DFT results

We ran DFT (r2SCAN) on interstitial H in a non-crystalline In-Ga-Zn mixed oxide (In:Ga:Zn = 1:3:2 by moles of metal) (site-averaged, O coordinated to 3 Ga) (remark: a learned potential made the glass; not checked against measurements) and found that its relative site energy versus the average O site (q = +1) is 0.16 eV.